DFT results

1. beta-Si3N4 [P63/m], P on Si's site next to Ti on Si's site, charge -2, spin 1/2, about C1 symmetry: PBEsol on HSE06 geometries N↑ − N↓ summed over all N atoms 0.14 electrons, N↑ − N↓ summed over all P atoms 0.02 electrons, N↑ − N↓ summed over all Si atoms 0.11 electrons, N↑ − N↓ summed over all Ti atoms 0.73 electrons